Simulation summary

* SbAlTe3 (space group #2), substitutional tin impurity at the antimony site, 1 out of 6: HSE06 hybrid DFT calculated widest gap near the Fermi level 0.327 eV, calculated gap between filled and empty levels 0.000 eV
* francium silver gallium fluoride Fr2AgGaF6 (space group #225), neutral francium vacancy, supercell of 30 atoms: GGA-PBEsol calculated widest gap near the Fermi level 2.857 eV, calculated gap between filled and empty levels 0.000 eV
* LiNbO3-type ReLiO3, (11-20) slab, 5.1 Å thick: r2SCAN meta-GGA mean distance to the nearest neighbour 1.870 Å, distance between the film's outermost nuclei 4.373 Å, shortest distance between two atoms 1.741 Å
* magnesium indium vanadium chloride MgInVCl6 (space group #149), (11-20) slab, 9.5 Å thick: r2SCAN meta-GGA (remark: doubtful: the result may have an error that comes from the set-up or the analysis) largest spin moment on one atom 1.830 μB
* α-As2Te3 (space group C2/m), S substituting for As (3-fold site), 1 in 12: rVV10 calculated gap between filled and empty levels 0.000 eV
* intermetallic Ag5Cu4 (space group #42): SCAN+rVV10 (remark: doubtful: it includes the strain energy of another functional's geometry) energy of formation 0.09 eV per atom
* copper hafnium sulfide Cu2HfS3 (space group #11), (010) slab, 5.5 Å thick: optB88-vdW calculated smallest direct gap 0.214 eV
* intermetallic RuCo2NiAl4 (space group #123), substitutional manganese impurity at the ruthenium site, 1 out of 4: HSE06 hybrid DFT spin polarisation near the Fermi level 8.65 %, net spin moment of the cell 11.19 μB, largest spin moment on one atom 3.651 μB
* CuAsO4 (space group #109), (100) slab, 9.5 Å thick: MACE-MPA-0+D3(BJ) (machine-learned potential) surface energy 0.62 J/m²
* intermetallic Ti3TaAl8 (space group #38), substitutional silver impurity at the titanium site (site 1 of 3), 1 out of 9: vdW-DF (remark: doubtful: it includes the strain energy of another functional's geometry) substitution energy 1.69 eV
* barium platinum phosphide BaPt2P (space group #141), neutral barium vacancy, supercell of 32 atoms: optPBE-vdW density of states within about 0.4 eV of the Fermi level 0.442 states/eV per atom
* Al2Ga2Pt3IrZr4 (space group #44): PET-OMAD-S (machine-learned potential) shear modulus (Hill average) 42.00 GPa, Young's modulus (Hill average) 114.5 GPa, highest zone-centre vibration of the computed cell 347.5 cm⁻¹, Poisson's ratio (Hill average) 0.363, longitudinal speed of sound in a polycrystal 4.211 km/s, transverse speed of sound in a polycrystal 1.952 km/s
* strontium uranium copper sulfide Sr2UCu2S5 (space group #12), (010) slab, 3.9 Å thick: HSE12 largest spin moment on one atom 1.833 μB
* ordered Cd0.2Zn0.8Se0.2Te0.8 (space group #44): GGA-PBEsol bulk modulus 51 GPa
* Y6GeTe3Se2 (space group #12), substitutional bromine impurity at the tellurium site (site 1 of 2), 1 out of 9: HSE06 hybrid DFT density of states within about 0.4 eV of the Fermi level 0.337 states/eV per atom
* Cd4SnGeO8 (space group C2/m), neutral Ge interstitial, 28-atom cell, from the pure elements: DFT-LDA (remark: doubtful: it includes the strain energy of another functional's geometry) defect formation energy 0.85 eV
* Sn6Ge5Si (space group #156), substitutional gallium impurity at the germanium site (site 2 of 5), 1 out of 15: PET-OMat-S (machine-learned potential) substitution energy -0.12 eV
* intermetallic AuInBi (space group #186), (11-20) slab, 4.5 Å thick: rev-vdW-DF2 density of states within about 0.2 eV of the Fermi level 0.719 states/eV per atom
* titanium cobalt germanide TiCoGe (space group #186): vdW-DF3-opt1 density of states within about 0.2 eV of the Fermi level 0.988 states/eV per atom
* Ga3In12SiN14 (space group #82): SCAN0 (remark: doubtful) calculated widest gap near the Fermi level 1.010 eV, calculated gap between filled and empty levels 1.010 eV
* CoNiCu3, (11-20) film, about 7 Å thick, with Ru for the outermost Co: GGA-PBEsol work function 4.52 eV
* chromium palladium arsenide CrPdAs (space group #62): HSE06 hybrid DFT calculated band gap 0.00 eV
* ordered W0.5Mo0.5GeSi (space group #123): r2SCAN meta-GGA lattice constant a 3.263 Å, lattice constant c 8.004 Å
* Ti3Se2S3Te (space group #1): r2SCAN+D3(BJ) volume 21.6 Å³ per atom